DFT results

[DFT (r2SCAN)] α-Ti (P63/mmc) (remark: doubtful: differences from other cells or methods may come from unequal k-meshes, smearings or other settings; without LO-TO splitting): top zone-centre optical mode = 170 cm⁻¹
[DFT (r2SCAN)] In4AlPBi4 (I-4m2, #119): density of states within about 0.2 eV of the Fermi energy = 0.041 states/eV per atom
[DFT (r2SCAN)] Mg2Cd2Se3S (P1, #1): average electronic part of the relative permittivity = 5.470, zero-frequency electronic refractive index (directional average) = 2.339
[PBEsol+SOC] LaScAl2 (Fm-3m, #225): density of states within about 0.2 eV of the Fermi energy = 0.456 states/eV per atom, mean Fermi speed = 4.257 10⁵ m/s
[DFT (PBEsol)] HgHfF6 (R-3, #148): electron effective mass = 0.72 m_0
[DFT (PBEsol)] Ca4AsSeSCl (I-4m2, #119), +1% uniaxial strain along [100], other dimensions held (remark: without LO-TO splitting): top zone-centre optical mode = 226 cm⁻¹
[SevenNet-l3i5 (machine-learned potential)] Ge3S2Se (P4/mmm): lowest q = 0 optical phonon frequency ν_opt (minus sign if imaginary) = -147.5 cm⁻¹
[DFT (PBEsol)] PdAlO2 (R-3m): lowest q = 0 optical phonon frequency ν_opt (minus sign if imaginary) = 174.4 cm⁻¹, phonon resistivity ρ_ph perpendicular to c at T = 300 K = 2.335 μΩ-cm, c-axis ρ_e-ph at 300 K = 51.73 μΩ-cm, electron-phonon coupling strength λ = 0.058, electron mean free path (EMFP) at 300 K = 68.22 nm
[PET-OMat-S (machine-learned potential)] Ca2MgPAs (Cmc21) (remark: without LO-TO splitting): top zone-centre optical mode = 334 cm⁻¹
[DFT (r2SCAN)] Y3Rh2Ag (P4/mmm, #123), +1.5% biaxial strain in the (001) plane (remark: without LO-TO splitting): top zone-centre optical mode = 197 cm⁻¹
[RPA@r2SCAN] NiSn2 (Fm-3m, #225): enthalpy of formation = -0.19 eV atom⁻¹
[hybrid DFT (HSE06)] MoVTe4 (P-6m2, #187), -3% uniaxial strain along [1-100]: calculated band gap E_g = 0.46 eV